Computed values

Task: estimate the r²SCAN shifted to the HSE06 gap result for EuB2O4 (europium(II) metaborate) (Pbcn).
Answer: calculated onset above band gap 1.07 eV, onset of direct absorption at 10 per μm 3.63 eV, direct absorption at 589 nm 0.00 per μm and efficiency of an ideal solar cell 0.5 μm thick by direct absorption 3.4 %

Task: estimate the r²SCAN+rVV10 shifted to the HSE06 gap result for K2TeSe2 (Cmc21).
Answer: calculated onset above band gap 0.19 eV, onset of direct absorption at 10 per μm 1.78 eV and efficiency of an ideal solar cell 0.5 μm thick by direct absorption 26.9 %

Q: What does r²SCAN+rVV10 shifted to the HSE06 gap give for Ta3PoI7 (P3m1)?
A: The calculated onset above band gap is 0.11 eV, the onset of direct absorption at 10 per μm is 1.70 eV, the direct absorption at 589 nm is 17 per μm and the efficiency of an ideal solar cell 0.5 μm thick by direct absorption is 29.5 %.

Q: What does r²SCAN+rVV10 shifted to the HSE06 gap give for ordered MgTe0.5Se0.5 (P3m1)?
A: The calculated onset above band gap is 0.48 eV, the onset of direct absorption at 10 per μm is 4.43 eV, the direct absorption at 589 nm is 0.00 per μm and the efficiency of an ideal solar cell 0.5 μm thick by direct absorption is 4.6 %.